Calculated properties

HSE06 ΔSCF on r²SCAN+rVV10 geometries run on β-phase Ga2O3 (010) facet with a hydroxyl layer of 5.8 terminally bound and 5.8 bridge-bonded OH per nm², surface O atom (bonded to H and Ga, and to Al of the adsorbate; 0.1 Å below the adsorbate-free surface's top heavy atom; one of 2 alike) beside the adsorbed product of the step O-H* + AlMe3 → O-AlMe2* + CH4, coverage 0.73 per nm² (remark: its lab check passed, but had no case like this; the product may have lower forms) finished: O 1s BE (vs. E_vac of the adsorbate-free surface, one-point calibration to experiment) = 536.74 eV, O 1s BE shift from the substrate signal = 0.98 eV